| formula | symmetry | system | theory | hole eff. mass (directional harmonic avg.) [mₑ] |
|---|---|---|---|---|
| C$_{18}$H$_{4}$Cl$_{4}$N$_{4}$S$_{4}$ | P-1 | at 2 GPa | rVV10 | 1.083 |